[HSE06] La2MnIr3 (R-3m): average DOS within approximately ±0.4 eV of the Fermi level = 0.486 states/eV per atom, electron spin polarization in an energy window around EF = 4.63 %, largest local spin magnetic moment μ_spin = 4.164 Bohr magnetons
[HISS] LaY4Al5 (P4/mmm): average DOS within approximately ±0.4 eV of the Fermi level = 0.328 states/eV per atom